- fluorinated wurtzite ZnO(10-10) (F coverage 11.9 nm⁻²), surface Zn atom (bonded to 2 O and 2 F, and to O of the adsorbate; 2.6 Å below the adsorbate-free surface's top heavy atom) beside intact adsorbed acetic acid, adsorbed at a surface density of 0.75 × 10¹⁴ per cm²: r2SCAN on r2SCAN+rVV10 geometries (remark: the surface is metastable, as it has a lower form) ground-state Bader charge of Zn 1.37 e, Bader charge on Zn in the core-hole state, including the charge of the hole 1.98 e